Calculated properties

| Compound | Symmetry | System | Theory | Remark | log₁₀ c_eq (dissolved C atoms per host atom, T = 100 °C) | log₁₀ c_eq (dissolved C atoms per host atom, T = 400 °C) | log₁₀ c_eq (dissolved C atoms per host atom, T = 800 °C) |
|---|---|---|---|---|---|---|---|
| titanium diboride | P6/mmm | C interstitial defect, CH4 and H2 partial pressures of 1 bar each, compound formation neglected | r2SCAN meta-GGA | not checked against measurements | -91.9 | -48.4 | -28.0 |
| VSi2 | P6222 | interstitial C, under 1 bar each of CH4 and H2, if no compound forms | RPBE on rescaled r²SCAN geometries | not checked against measurements | -46.4 | -23.6 | -12.8 |